First-principles data

PdPt3Ni4Ge2Ti2 in I4mm, No. 107 by DFT-LDA (remark: doubtful: it includes the strain energy of another functional's geometry) -> alloy formation enthalpy from the P4mm parent compounds Pd2Ni2GeTi and Pt2Ni2GeTi -18.94 meV per atom
PdPtNi2GeTi in P4mm, No. 99 by DFT (PBEsol) -> alloy formation enthalpy from the P4mm parent compounds Pd2Ni2GeTi and Pt2Ni2GeTi 24.56 meV per atom